{"compound": "clean NiSi(010) surface (indexed in Pnma with b as the shortest axis)", "system": "C atom (bonded to 3 H and C; one of 2 alike) of intact adsorbed HNEt2, surface coverage 0.89 nm⁻²", "method": "PBEsol ΔSCF on r2SCAN+rVV10 geometries", "remark": "its lab check passed, but had no case like this; the thin slab distorts; the surface is metastable, as it has a lower form; the hole is probably overscreened in this small cell", "EB(C 1s) (EF = 0, calibrated to one experimental line) [eV]": 285.36}